1. Cl⁺ fragment ion production via e⁻ + MoF$_{4}$Cl$_{2}$ → MoF$_{4}$Cl + Cl⁺ + 2e⁻ in the gas phase: r²SCAN-D4//ωB97X-D3(BJ) (remark: not checked against measurements) thermochemical threshold energy at 0 K 15.31 eV
2. Ga–O bond cleavage in Ga(OH)$_{2}$(H$_{2}$O)-OGa(OH)$_{2}$(H$_{2}$O) (a cluster model of Ga$_{2}$O$_{3}$) by H$_{3}$PO$_{4}$ in aqueous solution, 3 additional explicit waters, etchant concentration 1 mol/L, via initial coordination of the entering group to the metal: ωB97M-V/SMD//B3LYP-D4 (remark: this method missed its lab check; the metal has fewer neighbors than in many solids, so may react far more easily than its film; the metal may hold too few waters; ωB97M-V's barriers on metals are below measured ones; forms with a further bridge, which can be much lower, were left out) Gibbs energy barrier at 25 °C (largest rise from the reactants or any minimum reached first) 35.1 kJ/mol, log10 of the Eyring rate per bond in s⁻¹ (25 °C, 1 mol/L of etchant) 6.6
3. bare β-Si3N4(0001), etch step CCl4(g) → CCl3 (near the surface, with no covalent bond to it) + Cl (on 1 Si), where the CCl3 is held as a cation (CCl4 breaking its C-Cl bond), 1.50 nm² cell: r²SCAN+rVV10 (remark: the surface is metastable, as it has a lower form) zero-point correction to the adsorption energy before reaction 0.02 eV, zero-point correction to the reaction energy (from the separated reactants to the product) 0.01 eV
4. clean NiSi(010) (Pnma setting, b the shortest axis), surface Si atom (bonded to 4 Ni and Si, and to O of the adsorbate; 0.1 Å above the adsorbate-free surface's top heavy atom; one of 2 alike) beside reacted EtCOOH (split into C3H5O (on Ni and Si) and OH (on Si)), at a coverage of 0.89/nm²: r²SCAN ΔSCF on r²SCAN+rVV10 geometries (remark: its lab check passed, but had no case like this; the thin slab distorts; the surface is metastable, as it has a lower form; other products may be lower) core-level Si 2p3/2 binding energy (from the Fermi level, calibrated to one measured line) 99.73 eV, core-level Si 2p3/2 binding-energy shift (relative to the substrate's own line) 0.16 eV, initial-state part of the Si 2p3/2 shift (relative to the substrate's own line) -0.10 eV, final-state (screening) part of the Si 2p3/2 shift (relative to the substrate's own line) 0.26 eV
5. an O vacancy with added H near the interface of amorphous Al2O3 on amorphous InGa3Zn2O8, 0.8 Å into the amorphous InGa3Zn2O8 from interface 2: HSE06 (remark: one site in one model; the passivant doesn't stay bonded at the defect) net spin moment (charge state +1) 0.00 μB, length of the H atom's shortest bond, to O (charge state +1) 0.999 Å, intrinsic atomic orbital (IAO) charge of the H atom (charge state +1) 0.36 e
6. Si(100)-(2×1), with one H on each dimer atom, reaction Si-H* + Si2H6 → Si-SiH3* + SiH4 (ligand exchange on a hydrogen-ended surface), 1.18 nm² cell: r²SCAN+rVV10 length of the new Si-Si bond in the product 2.33 Å
7. Ca/Ta co-doped rocksalt AlN with 25% Ca and 12.5% Ta on the cation sites, fully relaxed, single Al$_{30}$Ca$_{12}$Ta$_{6}$N$_{48}$ SQS: PBEsol (remark: not checked against measurements) lattice constant a 4.379 Å
8. low-density amorphous structure of InGaZnO$_{4}$ at 5.53 grams per cubic centimetre, Zn atom (bonded to 4 O; 3.26 Å from the defect) at an O vacancy (charge 0; the missing O was bonded to 2 In and 1 Ga; nearest metals Ga at 1.8 Å, In at 1.8 Å, In at 2.7 Å, Ga at 2.9 Å and Zn at 3.3 Å): r2SCAN (remark: such values missed their lab check; a learned potential made the glass) quadrupole coupling C_Q of ⁶⁷Zn 21.7 MHz, field-gradient asymmetry η 0.61